Relaxed structures from a DFT study of interstitial Li near the interface of amorphous Al2O3 on amorphous InGa3Zn2O8

They can include metastable forms and reference structures, such as a clean host or a free molecule. Learned potentials proposed many of the starting structures, and made any amorphous part.

A periodic cell (Al104Ga60In20LiO316Zn40, charge +1), relaxed in HSE06:
541
Lattice="11 11 0 -11 11 0 0 0 25.3497" pbc="T T T"
O -3.14 9.341 0.217
O 7.857 9.373 0.18
Ga -2.678 3.918 0.276
O 0.264 9.851 0.292
Ga -2.738 14.756 0.323
O 0.261 20.916 0.258
In 2.527 3.897 0.417
In 2.518 14.895 0.474
Zn 7.429 11.283 0.596
O -5.423 7.198 0.71
O 5.638 7.22 0.695
Zn -3.449 11.272 0.742
Zn -7.401 11.662 0.668
Zn 3.562 11.659 0.669
Ga -1.429 9.039 0.935
Ga -5.443 16.294 0.911
Ga -1.438 20.086 0.931
Ga 3.43 7.342 0.987
Ga 5.51 16.245 0.956
Ga 3.441 18.368 0.963
O -2.053 5.475 1.124
O 3.703 5.47 1.089
O 3.654 16.491 1.13
In -0.015 6.175 1.248
O 1.513 7.703 1.175
O -5.085 14.147 1.185
O 5.772 14.194 1.207
O -1.984 16.42 1.161
O 1.495 18.726 1.152
In 0.098 17.161 1.433
O -2.003 2.844 1.618
O 0.357 0.988 1.746
Zn -0.062 2.877 1.679
O -7.723 10.085 1.71
O 3.271 10.085 1.728
O -7.981 13.294 1.664
O 2.95 13.272 1.689
O -2.052 13.772 1.709
Zn -0.097 13.786 1.735
O 0.34 11.899 1.8
Zn -9.582 9.731 1.874
Zn 1.416 9.707 1.915
O 8.979 10.523 2.134
O -2.032 10.494 2.159
O -4.72 11.32 2.209
O 6.28 11.346 2.17
O 0.791 4.468 2.322
O -1.131 7.756 2.333
O -1.13 18.781 2.316
O 0.806 15.371 2.363
Ga -4.94 13.067 2.627
Ga 6.042 13.084 2.611
O -5.03 5.513 2.785
Zn -2.713 6.369 2.775
O -7.086 7.811 2.752
O 3.941 7.796 2.752
O -4.999 16.513 2.756
Zn -2.696 17.375 2.764
O -3.76 7.972 3.099
O 7.27 7.985 3.094
Ga 10.272 11.376 3.133
Ga -0.743 11.322 3.202
Zn -2.288 3.605 3.332
Ga -5.403 7.285 3.338
Ga 5.631 7.29 3.325
Ga -7.166 9.837 3.432
Ga 3.851 9.844 3.441
In 7.294 10.002 3.448
Ga -8.153 13.002 3.448
Zn -2.317 14.62 3.379
In -3.723 9.972 3.499
Ga 2.833 12.986 3.478
O 0.364 9.791 3.628
O 0.367 20.828 3.582
O -6.336 13.531 3.848
O 0.906 17.672 3.76
O 0.953 6.704 3.88
O 7.27 13.407 3.95
O 4.653 13.523 3.862
Zn -6.198 15.571 3.899
Zn 4.781 15.562 3.925
Ga -0.3 8.038 3.978
O -3.745 13.404 3.996
Ga -0.302 19.075 3.956
Ga 1.283 4.799 4.074
O -8.137 11.326 4.101
O 2.865 11.315 4.127
Ga 1.287 15.753 4.107
O -1.009 1.839 4.277
O -2.315 5.205 4.309
Zn 2.806 7.117 4.296
O -1.003 12.82 4.316
O -2.316 16.227 4.326
Zn 2.764 18.111 4.267
O -5.603 9.704 4.376
O 5.428 9.723 4.359
O 1.774 2.937 4.561
O 1.784 13.915 4.622
O 3.12 5.195 4.653
O 3.093 16.205 4.654
O -2.349 10.641 4.946
O 8.637 10.65 4.942
O -8.078 8.882 5.004
O 2.972 8.889 5.015
O 5.16 7.197 5.147
Zn -9.406 10.333 5.112
Zn 1.612 10.299 5.137
O -5.883 7.189 5.155
Ga 8.297 12.483 5.231
Ga -2.697 12.475 5.258
O -0.987 7.98 5.646
Ga -5.489 13.434 5.552
Ga 5.485 13.428 5.568
O -5.091 15.249 5.615
O 5.902 15.238 5.624
O -0.947 18.998 5.634
O 0.535 4.678 5.812
O 0.523 15.68 5.826
Zn -0.314 2.906 5.89
Zn -0.321 13.897 5.92
Ga -6.424 8.816 5.964
Ga 4.632 8.83 5.959
O -4.363 12.103 6.127
O 6.64 12.124 6.126
In -3.2 4.961 6.221
In -3.208 15.976 6.239
Zn 4.797 5.847 6.416
Zn 4.794 16.839 6.432
O -2.25 2.825 6.509
In 2.45 3.835 6.511
O -2.26 13.831 6.526
Zn -0.246 6.309 6.605
In 2.434 14.828 6.557
Zn -0.254 17.316 6.615
In -1.877 9.545 6.727
In 9.117 9.553 6.708
O 0.58 10.269 6.711
O -6.935 13.427 6.721
O 4.055 13.428 6.745
O 0.575 21.285 6.693
O -6.473 10.407 6.976
O 4.548 10.419 6.976
O -3.897 9.152 7.239
O 7.097 9.152 7.223
Ga -4.709 10.78 7.408
Ga 6.311 10.793 7.411
O 0.962 2.464 7.452
O -1.804 5.675 7.474
O 1.334 7.046 7.482
O 0.95 13.46 7.477
O -1.806 16.692 7.487
O 1.34 18.053 7.46
O 3.621 5.071 7.729
O -4.695 5.988 7.66
O 3.61 16.072 7.743
O -4.693 16.995 7.653
O -6.786 8.021 7.783
O 4.228 8.027 7.774
Ga 0.861 8.731 7.805
Zn -9.518 11.584 7.782
Zn 1.477 11.578 7.797
Ga 0.858 19.739 7.775
O -2.125 11.241 8.108
O 8.855 11.235 8.109
Ga -6.56 12.91 8.438
O -0.88 8.815 8.485
Ga 4.445 12.909 8.457
In -2.959 13.196 8.518
In 8.048 13.204 8.508
O -0.885 19.802 8.455
Ga 3.866 9.765 8.65
Zn 2.878 6.678 8.708
Ga -7.146 9.764 8.659
O -4.879 12.155 8.702
O 6.128 12.163 8.707
Zn 2.866 17.682 8.712
In -4.824 7.806 8.778
In 6.179 7.809 8.778
O -8.969 9.512 8.91
O 2.047 9.509 8.922
O -7.848 11.718 8.87
O 3.154 11.717 8.878
Ga -5.547 15.818 8.951
Ga 5.461 15.816 8.968
O -3.867 3.979 9.079
O -3.872 14.981 9.066
Ga 0.381 2.739 9.225
Zn -2.212 5.121 9.258
Ga 0.375 13.731 9.254
Zn -2.213 16.113 9.265
O -1.338 3.21 9.547
O -5.511 9.7 9.599
O 5.496 9.705 9.6
O -1.346 14.206 9.559
O -6.513 14.288 9.642
O 0.264 0.87 9.701
O 0.269 11.862 9.721
O 4.487 14.29 9.658
Ga -1.402 10.944 9.82
Ga 9.593 10.955 9.819
O 1.607 3.957 9.855
Ga -1.505 7.905 9.943
O 1.606 14.953 9.864
Ga -1.501 18.903 9.922
O -6.134 6.284 9.973
O 4.864 6.287 9.963
O -3.221 7.3 9.975
O -3.219 18.304 9.973
O -0.933 6.232 10.383
Zn -9.06 11.043 10.365
Zn 1.957 11.045 10.378
O -0.934 17.233 10.384
O 2.117 6.905 10.643
Zn -4.708 11.241 10.569
Zn 6.293 11.246 10.575
O -2.782 12.018 10.579
O 8.219 12.027 10.581
O 2.112 17.904 10.644
Ga 3.088 3.349 10.827
Ga 3.085 14.345 10.842
O -1.218 9.474 11.004
O -1.207 20.474 10.985
In 0.734 5.4 11.209
In 0.73 16.4 11.215
O -8 9.788 11.332
O 3.006 9.79 11.349
O -8.551 12.747 11.5
O 2.448 12.746 11.521
In -1.835 2.616 11.694
In -1.841 13.602 11.703
Zn -3.168 6.315 11.755
Ga 4.439 6.366 11.766
Zn -3.16 17.316 11.753
Ga 4.435 17.359 11.774
Ga 2.205 8.278 11.905
Ga 2.204 19.279 11.904
O 3.58 4.658 12.04
O -0.009 3.556 12.08
O -2.813 4.456 12.146
O -5.667 12.021 12.073
O 5.331 12.019 12.081
O -0.016 14.552 12.075
O -2.813 15.453 12.15
O 3.567 15.658 12.055
O -4.929 6.916 12.42
O 6.077 6.921 12.413
Zn -7.31 11.15 12.524
Zn 3.699 11.134 12.556
O -0.695 1.074 12.814
Ga 1.081 1.552 12.787
O -0.696 12.068 12.833
Ga 1.085 12.532 12.809
Ga -1.139 20.106 12.846
Ga -1.143 9.102 12.863
O 3.503 7.465 12.986
O -2.501 7.846 12.976
O 0.634 8.334 12.995
O 3.492 18.458 12.992
O -2.496 18.851 12.969
O 0.635 19.33 12.995
O 0.686 5.658 13.303
O 0.66 16.653 13.314
Ga -4.8 12.855 13.421
Ga 6.2 12.863 13.424
Ga 6.746 8.25 13.544
O -9.014 11.068 13.498
O 1.987 11.056 13.522
Ga -4.259 8.241 13.553
O -2.959 13.103 13.623
O 8.044 13.114 13.626
O -4.997 14.662 13.711
O 6 14.669 13.698
Al -3.166 4.093 13.839
Zn 4.128 4.142 13.778
O -4.432 10.032 13.797
O 6.57 10.04 13.796
Al -3.167 15.091 13.841
Al 0.146 15.065 13.839
Zn 4.125 15.136 13.791
Al 0.168 4.077 13.851
O 1.394 2.805 14.033
O 1.362 13.796 14.055
Al 0.731 7.076 14.283
Al 0.723 18.075 14.289
O 9.717 10.038 14.427
O -1.277 10.026 14.451
O -1.453 4.05 14.595
Ga -1.543 11.946 14.589
Ga 9.461 11.958 14.574
O -1.462 15.02 14.601
O -3.494 5.606 14.806
Al -7.245 7.499 14.831
Al 3.765 7.513 14.825
O -3.482 16.613 14.805
O 4.224 5.718 15.023
O 4.211 16.706 15.036
O -5.217 7.611 15.107
O 5.794 7.621 15.101
O -7.596 9.306 15.094
O 3.415 9.315 15.097
Al -8.947 10.494 15.13
O -5.465 12.36 15.13
O 5.531 12.366 15.132
Al 2.044 10.478 15.158
O 2.119 6.833 15.283
O -0.647 7.29 15.325
Al -4.507 10.841 15.328
Al 6.499 10.851 15.329
O 2.107 17.813 15.292
O -0.645 18.31 15.341
O 3.334 3.449 15.52
O 3.313 14.438 15.527
Al -5.113 5.789 15.635
Al -5.103 16.801 15.63
Al -2.204 6.498 15.722
Al -2.206 17.517 15.73
Al 1.528 2.535 15.807
Al 1.503 13.519 15.829
O -0.419 1.931 15.867
O 0.862 4.317 15.855
Al 2.562 5.154 15.859
O -2.918 11.388 15.914
O 8.093 11.391 15.911
O -0.434 12.912 15.908
O 0.834 15.3 15.892
Al 2.543 16.132 15.876
Al -1.022 20.03 15.934
Al -1.015 8.994 15.95
O 0.719 9.648 16.038
O -8.651 11.974 16.038
O 0.716 20.692 16.012
O -2.7 8.215 16.097
O 2.324 11.963 16.054
O -2.701 19.236 16.088
Al -6.157 13.718 16.164
Al 4.821 13.704 16.181
Al -1.13 3.59 16.371
Al -1.119 14.589 16.382
O -5.22 9.8 16.534
O 5.779 9.815 16.532
O -5.127 15.143 16.491
O 5.855 15.129 16.495
Al -4.369 8.208 16.743
Al 6.63 8.225 16.734
Al -6.889 9.357 16.734
Al 4.114 9.366 16.743
O -2.826 2.903 16.941
O -1.945 5.208 16.94
O -1.929 16.21 16.934
O -6.905 7.647 17.021
O 4.11 7.654 17.015
O -2.822 13.895 16.971
O -4.262 6.371 17.183
O -4.244 17.386 17.18
Al -3.618 4.442 17.36
Al -3.603 15.448 17.357
Al -2.948 12.229 17.471
Al 8.051 12.247 17.465
O 2.655 5.324 17.604
O -8.024 10.224 17.641
O 2.956 10.209 17.64
O 2.63 16.297 17.626
O -6.582 12.974 17.665
O 4.378 12.965 17.677
Al 1.22 20.672 17.733
O 1.652 2.602 17.75
Al 1.211 9.626 17.767
O 1.619 13.578 17.774
Al 2.757 12.039 17.918
Al -8.209 12.059 17.894
O -0.73 9.119 18.099
Al 2.911 17.98 18.135
O -0.732 20.18 18.067
O -0.567 3.508 18.178
Al 2.948 6.99 18.155
O -0.578 14.511 18.217
O 1.474 18.998 18.179
Al 1.288 4.364 18.341
O 1.49 7.974 18.268
O -4.369 11.627 18.338
O 6.618 11.667 18.316
Al 1.253 15.339 18.371
Al 0.034 1.844 18.497
O -4.084 8.528 18.473
O 6.923 8.554 18.461
O -1.557 11.823 18.482
O 9.47 11.872 18.45
Al 0.008 12.808 18.507
O 0.217 5.758 18.594
O 0.977 11.214 18.566
O -9.993 11.253 18.555
O 0.23 16.784 18.642
Al -1.441 5.087 18.934
Al -3.676 6.822 18.94
Al -1.44 16.111 18.934
Al -3.656 17.866 18.927
Al -0.171 18.515 18.873
Al -0.162 7.453 18.976
O -1.907 17.917 19.043
O -3.404 4.789 19.088
O -1.926 6.881 19.1
O -3.369 15.806 19.08
Al -5.752 12.581 19.209
Al 5.21 12.591 19.224
Al 6.445 10.095 19.339
Al -1.461 10.249 19.332
Al 9.553 10.318 19.319
Al -4.535 10.064 19.369
O 4.797 9.366 19.624
O -6.188 9.369 19.666
O -7.495 11.974 19.66
O 3.444 11.965 19.672
O 3.589 6.8 19.769
O 3.488 17.802 19.774
O 2.006 4.272 20.065
O -4.996 6.426 20.072
O 6.096 6.456 20.121
O -4.9 13.929 20.138
O 1.888 15.219 20.119
O 0.601 1.951 20.208
O -2.958 10.061 20.224
O 8.04 10.168 20.168
O 0.517 12.878 20.226
O 6.029 13.909 20.186
Al -9.898 11.211 20.437
Al 1.07 11.145 20.457
Al -4.686 15.717 20.538
Al 6.192 15.691 20.535
Al -6.044 7.821 20.621
Al 5.021 7.859 20.623
O 2.197 9.745 20.597
O -8.791 9.802 20.596
O -5.187 11.487 20.633
O 5.743 11.462 20.589
O 0.232 18.703 20.598
O -1.111 4.729 20.662
O 0.273 7.485 20.704
Al -7.109 10.519 20.664
Al 3.873 10.505 20.659
O -1.128 15.827 20.686
O -0.465 21.438 20.744
Al 3.072 5.507 20.822
O -0.47 10.291 20.753
Al 2.941 16.496 20.813
Al 1.436 3.051 21.232
Al 1.242 14.022 21.284
O 4.502 4.619 21.413
O 4.379 15.624 21.402
Al -0.013 17.1 21.398
Al 0.155 5.814 21.539
Al 1.834 8.15 21.531
Al -4.323 12.839 21.479
Al 1.785 19.233 21.51
O -4.697 8.545 21.62
O 6.365 8.639 21.568
Al 6.638 12.762 21.565
Al 7.624 9.749 21.837
O 1.913 6.249 21.924
O -7.373 8.167 21.879
O 3.699 8.195 21.878
Al -3.314 9.5 21.87
O 1.736 17.261 21.857
O -3.75 4.922 22.029
O -2.62 13.281 22.032
O 8.324 13.425 21.957
O -3.62 15.823 22.031
Al -2.067 4.268 22.09
O -9.883 11.487 22.241
O -8.186 13.473 22.248
Al -1.891 15.062 22.151
O 1.061 11.395 22.256
O 2.644 13.525 22.327
O 0.528 3.982 22.387
O 0.083 14.64 22.448
O -6.992 10.935 22.479
O 3.952 10.985 22.478
Al -0.285 10.129 22.566
Al -0.296 21.342 22.559
O -1.816 8.985 22.679
O 9.133 9.313 22.681
Al -6.744 14.404 22.669
Al 4.147 14.418 22.678
O -1.139 5.944 22.811
O 7.043 11.211 22.758
O -1.064 17.284 22.771
O -3.811 11.02 22.863
O -5.26 13.449 22.859
O 5.65 13.509 22.862
O 0.912 8.809 23.04
Al 2.506 11.85 23.042
Al -8.411 11.853 23.033
O 0.821 19.894 23.016
Al -4.386 5.775 23.446
O 5.199 6.45 23.417
Al -4.255 16.759 23.403
Al -1.636 18.763 23.421
O -5.96 6.383 23.456
Al -6.738 7.908 23.471
Al 4.31 7.916 23.474
Al -5.541 10.777 23.517
Al 5.413 10.84 23.503
Al -2.503 12.196 23.458
Al -1.683 7.428 23.552
Al 8.744 12.785 23.565
O -1.666 3.615 23.936
O -0.992 11.37 23.873
O 10.081 11.635 23.884
O -3.362 7.103 24.033
O -3.234 18.119 24.025
Al 0.11 3.986 24.058
O -5.568 9.128 24.144
O 5.462 9.171 24.112
O -1.749 15.057 24.075
Al 0.02 14.865 24.157
O -6.869 14.469 24.432
O 4.062 14.494 24.449
O 2.974 8.004 24.626
O 2.918 19.037 24.607
O -8.835 11.567 24.681
O 2.111 11.56 24.699
Li -1.732 16.906 24.725
O -4.316 4.601 24.838
Al 1.131 8.366 24.781
Al -5.242 13.56 24.769
Al 5.727 13.611 24.765
O -4.29 15.632 24.847
Al 1.083 19.413 24.763
O -5.802 11.836 24.901
O 5.168 11.867 24.921
O -3.362 12.886 24.863
O 7.558 12.968 24.877
O 0.972 5.177 24.997
O -0.665 7.676 24.981
Al 6.657 8.195 24.999
O -0.723 18.736 24.968
O 0.615 2.635 25.092
Al -4.366 8.186 25.056
O 0.399 13.497 25.145
O 0.918 16.075 25.052
Al 0.467 0.782 25.231
Al 0.403 11.681 25.255
